Simulation summary

At the r²SCAN+rVV10 level, the reaction Y-O + NH3 → Y-NH2 + H-O of one molecule with one Y-O bond in non-crystalline Y2O3 (at one 2.44 Å bond picked as typical, with the attacked Y bonded to 6 O, and the leaving O to 4 Y at angles of 100°, 106° and 142° to the bond, with the molecule beside it, before it reacts) (remark: a learned potential made the glass; other bonds change too) shows an internuclear distance r between the attacked yttrium and the leaving oxygen of 2.38 angstrom, an Y(attacked)–N(molecule) distance of 3.06 angstrom, a separation of the migrating hydrogen from the molecule-derived nitrogen of 1.04 angstrom and a distance between the leaving O and the transferred H of 4.14 angstrom.